Calculated properties

With PBE, we obtain for MgHfSi2O7 in C2 (uniaxial [010] strain of -1.5%) an E_strained − E_unstrained of 1.441 meV/atom and a longitudinal stress in uniaxial tension (+) or compression (−) of -2.444 GPa. Calculations on Sr4PtO6 in R-3c (-2% uniaxial strain along [1-100]) with SevenNet-0 (machine-learned potential) yield an E_strained − E_unstrained of 2.066 meV/atom and a longitudinal stress in uniaxial tension (+) or compression (−) of -2.208 GPa.